Computed values

We ran HSE06 on a vacancy on the O sublattice in tetragonal lanthanum niobate [I41/a] and found that its transition level above valence band (+2/+1) is 3.65 eV, its transition level below conduction band (+2/+1) is 2.13 eV, its transition level above valence band (+1/0) is 3.99 eV, its transition level below conduction band (+1/0) is 1.79 eV, its transition level above valence band (0/-1) is 5.09 eV and its transition level below conduction band (0/-1) is 0.68 eV.
We ran r²SCAN on the (10-11) facet of rhombohedral SrRu3O12 [R3c] (O termination above a half layer of O, O, Ru (out of RuO), O, 2 O, Sr, Ru (out of RuO) and O and, on the other side, O (out of RuO) termination above Ru, O, O, O, O (out of RuO), a half layer of O and RuO) and found that its mean surface energy is 0.14 J/m² and its mean tensile surface stress averaged over directions is -0.1 N/m.